Calculated properties

Formula & Symmetry & Theory & Remark & Result \\
\hline
BaIr(PO$_4$)$_2$ & C2/m & r²SCAN & - & elastic constant (C11) 100 GPa; elastic constant (C12) 53.5 GPa; elastic constant (C13) 31.9 GPa; elastic constant (C22) 201 GPa; elastic constant (C23) 84.2 GPa; elastic constant (C33) 120 GPa \\
BaAu2AsSe4 & I222 & r2SCAN+rVV10 & - & elastic constant (C44) 0.7 GPa; elastic constant (C55) 10.4 GPa; elastic constant (C66) 14.2 GPa \\
Y$_5$Pd$_4$Si$_6$ & Immm & r²SCAN & - & elastic constant (C11) 200 GPa; elastic constant (C12) 90.1 GPa; elastic constant (C13) 63.7 GPa; elastic constant (C22) 212 GPa; elastic constant (C23) 77.2 GPa; elastic constant (C33) 187 GPa \\
Nb$_2$N$_3$ & Pnma & r²SCAN & - & elastic constant (C11) 592 GPa; elastic constant (C12) 178 GPa; elastic constant (C13) 246 GPa; elastic constant (C22) 638 GPa; elastic constant (C23) 207 GPa; elastic constant (C33) 464 GPa \\
Sc$_4$Ru$_7$Ge$_6$ & Im-3m & r²SCAN & - & elastic constant (C11) 288 GPa; elastic constant (C12) 118 GPa; elastic constant (C44) 83.8 GPa \\
Zr$_2$PtCu & Amm2 & r²SCAN & - & elastic constant (C11) 224 GPa; elastic constant (C12) 135 GPa; elastic constant (C13) 116 GPa; elastic constant (C22) 184 GPa; elastic constant (C23) 109 GPa; elastic constant (C33) 231 GPa \\
SrMg$_2$Ag$_4$Al & R-3m & r²SCAN & - & elastic constant (C11) 105 GPa; elastic constant (C12) 37.6 GPa; elastic constant (C13) 33.4 GPa; elastic constant (C33) 61.2 GPa; elastic constant (C44) 18.1 GPa; elastic constant (C14) -11.8 GPa \\
Cs$_2$Cu$_3$SnF$_{12}$ & P2$_1$/c & r²SCAN & - & elastic constant (C44) 17.4 GPa; elastic constant (C55) 19.7 GPa; elastic constant (C66) 19.0 GPa; elastic constant (C15) -2.2 GPa; elastic constant (C25) -6.0 GPa; elastic constant (C35) -8.7 GPa \\
Ga$_2$Se$_2$S & Cc & r²SCAN & - & elastic constant (C46) -1.9 GPa \\
WCoPt6 & C2/m & r²SCAN & - & elastic constant (C44) 154 GPa; elastic constant (C55) 77.9 GPa; elastic constant (C66) 134 GPa; elastic constant (C15) -11.5 GPa; elastic constant (C25) -16.4 GPa; elastic constant (C35) 28.8 GPa \\
FeOF & Pnma & r2SCAN+U & - & elastic constant (C44) 48.1 GPa; elastic constant (C55) 25.2 GPa; elastic constant (C66) 58.1 GPa \\
Y$_2$NiSi$_2$ & C2/m & r²SCAN & - & elastic constant (C11) 176 GPa; elastic constant (C12) 66.8 GPa; elastic constant (C13) 49.4 GPa; elastic constant (C22) 204 GPa; elastic constant (C23) 64.1 GPa; elastic constant (C33) 195 GPa \\
La3RhPt2Sn3 & P-62m & r²SCAN & - & elastic constant (C11) 155 GPa; elastic constant (C12) 58.8 GPa; elastic constant (C13) 79.9 GPa; elastic constant (C33) 169 GPa; elastic constant (C44) 52.1 GPa \\
LiEu$_2$(CN$_2$)I$_3$ & Fd-3m & r²SCAN & - & elastic constant (C11) 66.9 GPa; elastic constant (C12) 23.3 GPa; elastic constant (C44) 14.4 GPa \\
Mg$_4$HfAg$_5$ & P4/mmm & r²SCAN & - & elastic constant (C11) 101 GPa; elastic constant (C12) 63.7 GPa; elastic constant (C13) 71.7 GPa; elastic constant (C33) 90.1 GPa; elastic constant (C44) 58.1 GPa; elastic constant (C66) 49.1 GPa \\
Ta$_2$PtTe$_6$ & C2/m & r2SCAN+rVV10 & - & elastic constant (C11) 48.3 GPa; elastic constant (C12) 30.9 GPa; elastic constant (C13) 41.0 GPa; elastic constant (C22) 56.5 GPa; elastic constant (C23) 32.0 GPa; elastic constant (C33) 56.2 GPa \\
CaLaAuSe$_3$ & Cmcm & r2SCAN+rVV10 & - & elastic constant (C11) 107 GPa; elastic constant (C12) 37.3 GPa; elastic constant (C13) 25.1 GPa; elastic constant (C22) 76.6 GPa; elastic constant (C23) 37.5 GPa; elastic constant (C33) 84.8 GPa \\
LaAu$_2$Al$_3$ & C2/m & r²SCAN & - & elastic constant (C44) 62.8 GPa; elastic constant (C55) 38.8 GPa; elastic constant (C66) 50.6 GPa; elastic constant (C15) 3.9 GPa; elastic constant (C25) 2.8 GPa; elastic constant (C35) -4.6 GPa \\
BaLaMn$_2$S$_5$ & P4/mmm & r²SCAN & - & elastic constant (C11) 112 GPa; elastic constant (C12) 81.1 GPa; elastic constant (C13) 27.6 GPa; elastic constant (C33) 86.4 GPa; elastic constant (C44) 17.9 GPa; elastic constant (C66) 47.0 GPa \\
La3Mg3Ni2 & C2/m & r²SCAN & - & elastic constant (C11) 62.7 GPa; elastic constant (C12) 40.6 GPa; elastic constant (C13) 20.0 GPa; elastic constant (C22) 69.4 GPa; elastic constant (C23) 35.2 GPa; elastic constant (C33) 94.3 GPa \\
TiW$_2$Ir$_9$ & P4/mmm & r²SCAN & - & elastic constant (C11) 599 GPa; elastic constant (C12) 233 GPa; elastic constant (C13) 233 GPa; elastic constant (C33) 592 GPa; elastic constant (C44) 268 GPa; elastic constant (C66) 277 GPa \\
Rb$_2$NaCo(CN)$_6$ & P2$_1$/c & r²SCAN & - & elastic constant (C46) 0.5 GPa \\
AgZr$_2$TeO$_8$ & C2/m & r²SCAN & - & elastic constant (C46) 0.7 GPa \\
La$_2$IrZn$_2$ & C2/m & r²SCAN & - & elastic constant (C11) 78.2 GPa; elastic constant (C12) 50.7 GPa; elastic constant (C13) 42.6 GPa; elastic constant (C22) 97.0 GPa; elastic constant (C23) 53.2 GPa; elastic constant (C33) 85.7 GPa \\
Cr2Se3S & P3m1 & r2SCAN+rVV10 & - & elastic constant (C11) 129 GPa; elastic constant (C12) 38.1 GPa; elastic constant (C13) 13.4 GPa; elastic constant (C33) 35.6 GPa; elastic constant (C44) 7.7 GPa; elastic constant (C14) 0.5 GPa \\
RbTl$_2$Ga$_3$F$_{12}$ & R-3m & r²SCAN & - & elastic constant (C11) 93.9 GPa; elastic constant (C12) 32.8 GPa; elastic constant (C13) 16.1 GPa; elastic constant (C33) 40.1 GPa; elastic constant (C44) 6.9 GPa; elastic constant (C14) -0.2 GPa \\
MgIr3Si7 & R-3c & r²SCAN & - & elastic constant (C11) 311 GPa; elastic constant (C12) 120 GPa; elastic constant (C13) 118 GPa; elastic constant (C33) 315 GPa; elastic constant (C44) 80.4 GPa; elastic constant (C14) -8.4 GPa \\
Y$_2$RuZn$_2$ & Immm & r²SCAN & elastically unstable & elastic constant (C44) -9.8 GPa; elastic constant (C55) 25.2 GPa; elastic constant (C66) 56.1 GPa \\
LaBi$_3$V$_4$O$_{16}$ & C222 & r²SCAN & - & elastic constant (C44) 77.3 GPa; elastic constant (C55) 36.2 GPa; elastic constant (C66) 36.2 GPa \\
BaPtZnGa & R3m & r²SCAN & - & elastic constant (C11) 134 GPa; elastic constant (C12) 67.3 GPa; elastic constant (C13) 27.2 GPa; elastic constant (C33) 88.0 GPa; elastic constant (C44) 10.7 GPa; elastic constant (C14) -2.4 GPa \\
Y6P5F & C2/m & r²SCAN & - & elastic constant (C44) 60.4 GPa; elastic constant (C55) 63.8 GPa; elastic constant (C66) 52.2 GPa; elastic constant (C15) -12.3 GPa; elastic constant (C25) 11.6 GPa; elastic constant (C35) 0.0 GPa \\
YAu4Sn2 & R-3m & r²SCAN & elastically unstable & elastic constant (C11) 123 GPa; elastic constant (C12) 90.0 GPa; elastic constant (C13) 73.5 GPa; elastic constant (C33) 85.2 GPa; elastic constant (C44) -1.1 GPa; elastic constant (C14) -0.4 GPa \\